Computed values

1. MgZn₇Se₈ in F4̄3m, C_{Zn}, ordered alloy, 24g site, 4 Se neighbours at a mean 2.46 Å: DD-RSH-CAM minimum C–Se interatomic distance in charge state -1 1.93 Å, C off-site displacement, q = -1 1.36 Å